NiZnP<sub>2</sub>O<sub>7</sub> (P2<sub>1</sub>/c) was studied in r²SCAN+U, where its average volume per atom equals 10.8 Å^3/atom.
HgAgRb<sub>2</sub>Br<sub>5</sub> (Cmc2<sub>1</sub>) was studied in r²SCAN+rVV10, where its average volume per atom equals 31.8 Å^3/atom.
Th4OsRhTe2 (P2/m) was studied in r²SCAN+rVV10, where its average volume per atom equals 28.9 Å^3/atom.
Cs<sub>2</sub>IF (P4/nmm) was studied in r²SCAN+rVV10, where its average volume per atom equals 40.5 Å^3/atom.
ZnAuPt<sub>2</sub> (P4/mmm) was studied in r2SCAN, where its average volume per atom equals 15.3 Å^3/atom.
Within r²SCAN+U, In<sub>3</sub>Mn<sub>5</sub>O<sub>12</sub> (P1) is found to have an average volume per atom of 10.6 Å^3/atom.
TaBi<sub>2</sub>YO<sub>8</sub> (Cmmm) was studied in r2SCAN, where its average volume per atom equals 14.2 Å^3/atom.
Within r²SCAN+rVV10, ordered Sr<sub>0.5</sub>Ca<sub>0.5</sub>I<sub>2</sub> (P2/m) is found to have an average volume per atom of 42.7 Å^3/atom.